{"formula": "cubic YB6", "sg": "Pm-3m", "xc": "DFT (r2SCAN)", "shear modulus G [GPa]": 86, "elastic modulus [GPa]": 223, "measured": "Young's modulus = 383 GPa"}
{"formula": "orthorhombic Ru2Si", "sg": "Pnma", "xc": "DFT (r2SCAN)", "shear modulus G [GPa]": 110, "elastic modulus [GPa]": 291}
{"formula": "InAl2Sb3", "sg": "Cc", "xc": "r²SCAN+rVV10", "shear modulus G [GPa]": 29, "elastic modulus [GPa]": 73}
{"formula": "trigonal LiBiSe2", "sg": "P3m1", "xc": "r²SCAN+rVV10", "shear modulus G [GPa]": 11, "elastic modulus [GPa]": 31}
{"formula": "WAs2", "sg": "C2/m", "xc": "DFT (r2SCAN)", "shear modulus G [GPa]": 95, "elastic modulus [GPa]": 238}
{"formula": "cubic Sm4MgGa6Al6", "sg": "Im-3m", "xc": "DFT (r2SCAN)", "shear modulus G [GPa]": 43, "elastic modulus [GPa]": 108}
{"formula": "BeAlCrO4", "sg": "Pnma", "xc": "r²SCAN+U", "shear modulus G [GPa]": 148, "elastic modulus [GPa]": 366}
{"formula": "MoRu3Os4", "sg": "P-6m2", "xc": "DFT (r2SCAN)", "shear modulus G [GPa]": 230, "elastic modulus [GPa]": 572}
{"formula": "tetragonal BeAl2SiN4", "sg": "I-42m", "xc": "DFT (r2SCAN)", "shear modulus G [GPa]": 149, "elastic modulus [GPa]": 365}
{"formula": "tetragonal YTaRu4Ge2", "sg": "P4/mmm", "xc": "DFT (r2SCAN)", "shear modulus G [GPa]": 99, "elastic modulus [GPa]": 257}
{"formula": "tetragonal AgAlSi2As4", "sg": "I-42m", "xc": "DFT (r2SCAN)", "shear modulus G [GPa]": 39, "elastic modulus [GPa]": 99}
{"formula": "tetragonal LiYSnBi", "sg": "P4/nmm", "xc": "DFT (r2SCAN)", "shear modulus G [GPa]": 24, "elastic modulus [GPa]": 60}
{"formula": "hexagonal HfCl2", "sg": "P6_3/mmc", "xc": "r²SCAN+D4", "shear modulus G [GPa]": 24, "elastic modulus [GPa]": 59}
{"formula": "Sc2ZrNbN4", "sg": "R-3m", "xc": "DFT (r2SCAN)", "shear modulus G [GPa]": 171, "elastic modulus [GPa]": 419}
{"formula": "Ni2BeSi2", "sg": "P-3m1", "xc": "DFT (r2SCAN)", "shear modulus G [GPa]": 107, "elastic modulus [GPa]": 270}
{"formula": "orthorhombic Sm3IrO7", "sg": "P2_12_12_1", "xc": "DFT (r2SCAN)", "shear modulus G [GPa]": 67, "elastic modulus [GPa]": 172}